{"formula": "CaO6RuSr2", "sg": "I4/m, no. 87", "xc": "PBEsol+DMFT", "highest long-lived on-site d-electron moment in the paramagnetic (PM) phase [μ_B]": 1.416, "maximum instantaneous local moment of a d shell [μ_B]": 2.087}
{"formula": "BaCa2Sb2", "sg": "P-3m1, no. 164", "xc": "DFT (r2SCAN)", "volume [Å3/atom]": 39.2}
{"formula": "HfCu2In", "sg": "Fm-3m", "xc": "DFT-PBEsol", "mean free path of electrons at 300 K [nm]": 9.813}
{"formula": "NaP2RbZn2", "sg": "P-3m1, no. 164", "xc": "PBEsol on HSE06 bands + SOC", "electron mobility averaged over all directions at 300 K [cm2/V·s]": 348.9, "electron mobility perpendicular to the c axis at 300 K [cm2/V·s]": 396.6, "mobility of electrons parallel to the c axis at T = 300 K [cm2/V·s]": 253.4, "directionally averaged hole mobility at 300 K [cm2/V·s]": 56.69, "μh,ab (300 K) [cm2/V·s]": 82.74, "hole mobility parallel to c at T = 300 K [cm2/V·s]": 4.579}
{"formula": "WC-type NNb", "case": "shear strain of +1.2% between the [11-20] and [0001] directions", "xc": "DFT-PBEsol", "remark": "without LO-TO splitting", "highest Γ-point phonon frequency [1/cm]": 554}
{"formula": "La2Ni4AsPN2", "sg": "Amm2", "xc": "DFT (r2SCAN)", "DOS within ~0.4 eV of EF [states/eV per atom]": 0.635, "highest phonon frequency at q = 0 for the cell used in the calculation [1/cm]": 497.9, "enthalpy of mixing ΔH_mix from the Cmcm end members LaNi2AsN and LaNi2PN [meV per atom]": -0.607}
{"formula": "Ag4CdCu", "sg": "C2/m, no. 12", "xc": "HISS", "calculated Eg [eV]": 0.00}
{"formula": "CaSn2Se3", "sg": "P-3m1", "xc": "DFT (LDA)", "remark": "doubtful: the gap is so narrow that the bands may be crossed or inverted", "calculated minimum direct energy gap [eV]": 0.096}